Simulation summary

| Crystal | System | Theory | ⟨q<sub>Bader</sub>⟩ over 3 Si atoms at 2.2 Å from the defect centre [e] | Bader charge on a single Si atom at 2.5 Å from the defect centre [e] | ⟨q<sub>Bader</sub>⟩ over 3 C atoms at 3.0 Å from the defect centre [e] | ⟨q<sub>Bader</sub>⟩ over 5 C atoms at 3.1 Å from the defect centre [e] | ⟨q<sub>Bader</sub>⟩ over 4 C atoms at 3.2 Å from the defect centre [e] |
|---|---|---|---|---|---|---|---|
| 4H-silicon carbide | substitutional selenium on the carbon site (SeC), polytype 4H, defect charge 0, C position with 4-fold Si coordination at 1.88-1.90 Å | r2SCAN | 2.68 | 1.98 | -2.79 | -2.74 | -2.74 |